Computed values

Within r2SCAN, CdSe (P63mc) (wurtzite structure, in tension along [2-1-10], other stresses relaxed) is found to have a shortest Cd–Se bond length at peak stress among bonds present in the unstrained crystal of 2.64 angstrom and a maximum Cd–Se bond length at peak stress (bonds as defined in the unstrained crystal) of 2.82 angstrom.